DFT results

Crystal & Functional & Remark & Result \\
\hline
a-Zn₀.₆Ge₀.₂W₀.₂O₁.₆ & r²SCAN & a learned potential made the glass & static dielectric constant ε0 12.9 \\
a-La₀.₇₈Ta₀.₁₄Zr₀.₀₈Ox & r2SCAN with HSE06's shift & a learned potential made the glass & calculated Tauc band gap 5.04 eV; refractive index n at λ = 633 nm 2.078 \\
a-Si₀.₈P₀.₂Ox & r2SCAN+rVV10 & a learned potential made the glass & material density 2.299 g/cm³; elastic modulus (E) 60.2 GPa; average cation coordination 4.03; average distance between bonded atoms 1.606 Å; formation energy E_f -2.80 eV atom⁻¹ \\
a-Se₀.₆₄Sb₀.₂₅Ge₀.₁₁ & r²SCAN & a learned potential made the glass & static dielectric constant ε0 17.4 \\
amorphous Ta86Ba14 oxide & r2SCAN+rVV10 & a learned potential made the glass & material density 7.449 g/cm³; elastic modulus (E) 92.1 GPa; average cation coordination 6.08; average distance between bonded atoms 2.123 Å; formation energy E_f -3.10 eV atom⁻¹ \\
a-Ga₀.₅₂Ge₀.₂₈Si₀.₂O₁.₇₄ & r²SCAN & a learned potential made the glass & static dielectric constant ε0 8.38 \\
amorphous Si83Ge17 oxide & r2SCAN with HSE06's shift & a learned potential made the glass & calculated Tauc band gap 6.47 eV; refractive index n at λ = 633 nm 1.506 \\
a-Se₀.₅₅Ge₀.₃₆In₀.₀₉ & r2SCAN+rVV10 & a learned potential made the glass & material density 4.961 g/cm³; elastic modulus (E) 29.5 GPa; mean coordination 3.12; average distance between bonded atoms 2.546 Å; formation energy E_f -0.238 eV atom⁻¹ \\